At the v2-sregTM level, NTiZr in Pmmn, #59 shows a N(E) within ~0.4 eV of E$_F$ of 0.696 states/eV per atom.

According to r²SCAN, I substituting for Te in CuGa2Te4 in P-42m (1 in 16) has a N(E) within ~0.4 eV of E$_F$ of 0.424 states/eV per atom.

According to r2SCAN+D4, a Zn atom occupying an Au lattice site (Zn$_{Au}$) (6-fold site) in Au$_5$La in P6/mmm, #191 (6.67% Zn doping) has a N(E) within ~0.4 eV of E$_F$ of 0.545 states/eV per atom.

At the optB88-vdW level, a Pd atom occupying a Pt lattice site (Pd$_{Pt}$) (next to 3 Ge, 5 Pt and 2 Si) in Ge$_3$Pt$_6$Si in C2/m, #12 (1 of 18 replaced) shows a N(E) within ~0.4 eV of E$_F$ of 0.358 states/eV per atom.

According to LDA, a Nb atom occupying a Co lattice site (Nb$_{Co}$) in delafossite CoO$_2$Pd (25% Nb doping) (remark: doubtful: the average over energy may be far from the value at the Fermi level itself, and can even change the other way) has a N(E) within ~0.4 eV of E$_F$ of 0.512 states/eV per atom.

According to HISS, a F-on-C substitution in V2GaC MAX phase (site fraction 1/8) has a N(E) within ~0.4 eV of E$_F$ of 0.405 states/eV per atom.

At the PBEsol level, Co$_2$CuMnN in P2/m, #10 shows a N(E) within ~0.4 eV of E$_F$ of 0.948 states/eV per atom, a spin polarization P close to the Fermi level of -20.38 % and a max. atomic spin moment m$_s$ of 2.107 μB.

According to r²SCAN, a Ba atom occupying a Sr lattice site (Ba$_{Sr}$) in Pd$_4$SiSr in Pmma, #51 (1 of 4 replaced) has a N(E) within ~0.4 eV of E$_F$ of 0.320 states/eV per atom.

At the HSE06 level, a Ni atom occupying a Zn lattice site (Ni$_{Zn}$) in NTi$_2$Zn MAX phase (1 of 8 replaced) shows a N(E) within ~0.4 eV of E$_F$ of 0.365 states/eV per atom.

According to r²SCAN, a Hf atom occupying a Zr lattice site (Hf$_{Zr}$) (8-fold site) in Pb$_3$Zr$_5$ in P6$_3$/mcm, #193 (10% Hf doping) has a N(E) within ~0.4 eV of E$_F$ of 0.653 states/eV per atom.

At the N12 level, a neutral La vacancy (3-fold site) in La5Ir2Sn in Fmmm (32-atom cell) shows a N(E) within ~0.4 eV of E$_F$ of 1.058 states/eV per atom.

At the r²SCAN level, a Pt atom occupying a Rh lattice site (Pt$_{Rh}$) in L12 NbRh$_3$ (8.33% Pt doping) shows a N(E) within ~0.4 eV of E$_F$ of 0.576 states/eV per atom.